Simulation summary

Calculations on Ag2Se3STa2O14 [Pm] with rev-vdW-DF2 yield a mixing energy relative to AgSe$_{2}$TaO$_{7}$ and AgS$_{2}$TaO$_{7}$ in the Cmcm structure of 1.472 meV per atom.